Calculated properties

B2ClLaO4 (space group No. 2) | r²SCAN | O 2p orbital occupancy per atom: 4.8 | centre of gravity of the occupied O 2p states with respect to the top of the valence band: -3.27 eV | Cl 3p orbital occupancy per atom: 5.4 | centre of gravity of the occupied Cl 3p states with respect to the top of the valence band: -1.03 eV
As4Ni3Sr2Zn (space group No. 115) | r²SCAN | Ni 3d orbital occupancy per atom: 8.9 | centre of gravity of the occupied Ni 3d states with respect to the Fermi energy: -1.86 eV | Zn 3d orbital occupancy per atom: 10 | centre of gravity of the occupied Zn 3d states with respect to the Fermi energy: -7.94 eV | As 4s orbital occupancy per atom: 1.7 | centre of gravity of the occupied As 4s states with respect to the Fermi energy: -11.50 eV
La3Ni6Zn2 (space group No. 229) | r²SCAN | La 5d orbital occupancy per atom: 2.7 | centre of gravity of the occupied La 5d states with respect to the Fermi energy: -2.56 eV | La 4f orbital occupancy per atom: 0.2 | centre of gravity of the occupied La 4f states with respect to the Fermi energy: -1.93 eV | Ni 3d orbital occupancy per atom: 8.9 | centre of gravity of the occupied Ni 3d states with respect to the Fermi energy: -1.87 eV
Pd5AuIn2 (space group Pbam) | r²SCAN | In 5p orbital occupancy per atom: 1.9 | centre of gravity of the occupied In 5p states with respect to the Fermi energy: -3.77 eV
LaO2SeY (space group No. 11) | r²SCAN | O 2p orbital occupancy per atom: 4.8 | centre of gravity of the occupied O 2p states with respect to the top of the valence band: -2.98 eV | Se 4p orbital occupancy per atom: 4.8 | centre of gravity of the occupied Se 4p states with respect to the top of the valence band: -1.28 eV
BeHgSe2 (space group No. 33) | r²SCAN | Hg 5d orbital occupancy per atom: 10 | centre of gravity of the occupied Hg 5d states with respect to the top of the valence band: -6.44 eV | Se 4p orbital occupancy per atom: 4.7 | centre of gravity of the occupied Se 4p states with respect to the top of the valence band: -2.53 eV
H6O10Rb2STe (space group No. 14) | r²SCAN | Te 5p orbital occupancy per atom: 1.4 | centre of gravity of the occupied Te 5p states with respect to the top of the valence band: -6.09 eV | S 3p orbital occupancy per atom: 1.2 | centre of gravity of the occupied S 3p states with respect to the top of the valence band: -5.54 eV | O 2p orbital occupancy per atom: 5.0 | centre of gravity of the occupied O 2p states with respect to the top of the valence band: -2.67 eV
AsCu2La2O2Te (space group No. 99) | r²SCAN | As 4s orbital occupancy per atom: 1.7 | centre of gravity of the occupied As 4s states with respect to the Fermi energy: -10.88 eV | As 4p orbital occupancy per atom: 4.1 | centre of gravity of the occupied As 4p states with respect to the Fermi energy: -2.67 eV | O 2p orbital occupancy per atom: 4.7 | centre of gravity of the occupied O 2p states with respect to the Fermi energy: -3.71 eV
NaO3PbY (space group No. 11) | r2SCAN+rVV10 | Pb 6s orbital occupancy per atom: 1.7 | centre of gravity of the occupied Pb 6s states with respect to the top of the valence band: -5.73 eV | Pb 6p orbital occupancy per atom: 1.2 | centre of gravity of the occupied Pb 6p states with respect to the top of the valence band: -2.69 eV | Y 4d orbital occupancy per atom: 1.2 | centre of gravity of the occupied Y 4d states with respect to the top of the valence band: -2.39 eV
BaCrF6Na (space group No. 149) | r2SCAN+U | Ba 5p orbital occupancy per atom: 5.9 | centre of gravity of the occupied Ba 5p states with respect to the top of the valence band: -10.53 eV | Cr 3d orbital occupancy per atom: 3.8 | centre of gravity of the occupied Cr 3d states with respect to the top of the valence band: -1.96 eV | F 2p orbital occupancy per atom: 5.7 | centre of gravity of the occupied F 2p states with respect to the top of the valence band: -3.41 eV
F3OSb (space group No. 74) | r2SCAN+rVV10 | Sb 5s orbital occupancy per atom: 0.7 | centre of gravity of the occupied Sb 5s states with respect to the top of the valence band: -8.23 eV | Sb 5p orbital occupancy per atom: 0.9 | centre of gravity of the occupied Sb 5p states with respect to the top of the valence band: -4.99 eV | O 2p orbital occupancy per atom: 4.9 | centre of gravity of the occupied O 2p states with respect to the top of the valence band: -1.90 eV
CrPtZr2 (space group No. 123) | r²SCAN | Zr 4d orbital occupancy per atom: 3.0 | centre of gravity of the occupied Zr 4d states with respect to the Fermi energy: -2.41 eV | Cr 3d orbital occupancy per atom: 5.2 | centre of gravity of the occupied Cr 3d states with respect to the Fermi energy: -1.56 eV | Pt 5d orbital occupancy per atom: 8.9 | centre of gravity of the occupied Pt 5d states with respect to the Fermi energy: -4.22 eV
In2Pd5Pt5 (space group No. 12) | r²SCAN | Pd 4d orbital occupancy per atom: 9.3 | centre of gravity of the occupied Pd 4d states with respect to the Fermi energy: -2.71 eV | Pt 5d orbital occupancy per atom: 9.0 | centre of gravity of the occupied Pt 5d states with respect to the Fermi energy: -2.96 eV | In 5s orbital occupancy per atom: 1.1 | centre of gravity of the occupied In 5s states with respect to the Fermi energy: -6.69 eV
F2HgIn2 (space group No. 139) | r²SCAN | F 2p orbital occupancy per atom: 5.5 | centre of gravity of the occupied F 2p states with respect to the Fermi energy: -6.44 eV
LaScIn2 (space group Fm-3m) | r²SCAN | In 5s orbital occupancy per atom: 1.2 | centre of gravity of the occupied In 5s states with respect to the Fermi energy: -5.58 eV | In 5p orbital occupancy per atom: 2.1 | centre of gravity of the occupied In 5p states with respect to the Fermi energy: -1.96 eV
As3Ca2GeIr4 (space group No. 115) | r²SCAN | As 4s orbital occupancy per atom: 1.6 | centre of gravity of the occupied As 4s states with respect to the Fermi energy: -12.56 eV | As 4p orbital occupancy per atom: 3.6 | centre of gravity of the occupied As 4p states with respect to the Fermi energy: -5.07 eV